With r2SCAN+rVV10, we obtain for Ta(NMe2)5 adsorbed on Ge(100)-(2×1), with one OH and one H on each dimer, and every OH on the same side of the row (associative (non-dissociative) adsorption at 0.78 nm⁻²) (remark: at best metastable, as a reacted form is lower in r2SCAN+rVV10) a d_min(Ta_ads-O_surf) of 2.42 Å, a length of the shortest O-H···N H-bond, measured from the surface H atom to the acceptor of 1.86 Å, a largest change in Ta–N bond distance upon adsorption of 0.151 Å and a largest change in C–N bond distance upon adsorption of 0.013 Å.